1. ordered Mg0.25Cd0.75Te (Pmm2), +2.4% shear strain between [001] and [010]: DFT-HSE06 (remark: without LO-TO splitting) top optical phonon 251 cm-1
2. In2Pd (Fm-3m): DFT-r2SCAN (remark: without LO-TO splitting) top optical phonon 151 cm-1
3. NiAs-type titanium(II) selenide (P63/mmc), +1% biaxial strain in the (11-20) plane: DFT-r2SCAN (remark: without LO-TO splitting) top optical phonon 258 cm-1
4. GaLaAlCa (F-43m): PET-OMat-S (machine-learned potential) (remark: without LO-TO splitting) top optical phonon 200 cm-1
5. TaAuAl (P63/mmc): HSE12 (remark: without LO-TO splitting) top optical phonon 335 cm-1
6. AuC2N3 (Cmcm), -2.4% biaxial strain in the (001) plane: rVV10 (remark: without LO-TO splitting) top optical phonon 2352 cm-1
7. ordered Cd0.4Hg0.6S0.2Te0.8 (Cm), -1.6% uniaxial strain along [010]: N12 (remark: without LO-TO splitting) top optical phonon 249 cm-1
8. Al6CuAg (P4/mmm): PET-MAD-S 1.6 (machine-learned potential) (remark: without LO-TO splitting) top optical phonon 340 cm-1